DFT results

Calculations on SiPI (Ima2) with PBE+D3(BJ) yield a cell volume per atom of 28.9 A^3/atom.

Calculations on WTiO$_4$ (Cmmm, No. 65) (uniaxially strained by +2.4% along [001]) with PET-OMat-S (machine-learned potential) (remark: doubtful: it relaxed to a cell whose proportions differ from the given one's by over 8%) yield a cell volume per atom of 11.6 A^3/atom.